Calculated properties

## zinc-blende AlAs (space group F-43m), Te on As's site next to interstitial H, charge 0, C3v symmetry, local vibrational mode: the 2nd highest of 2, a bend or wag of H across its bond to Al, 2-fold degenerate
HSE06 at r2SCAN's lattice results
harmonic wavenumber (64-site cell, one k-point): 770 cm-1